Calculated properties

Crystal & Case & Method & Remark & ΔE_ads (negative for stable adsorption) [eV] & E_ads − E_ads(clean surface), positive if weaker [eV] \\
\hline
HF adsorbed on Si-terminated NbSi2(10-12) precovered with 16.3 F per nm² & 1.53 nm² cell & rev-vdW-DF2 & this method missed its lab check on clean surfaces; the surface itself rearranges; the layer has a lower arrangement that the search missed; may include a further rebuilding of the surface & -0.25 & -0.04 \\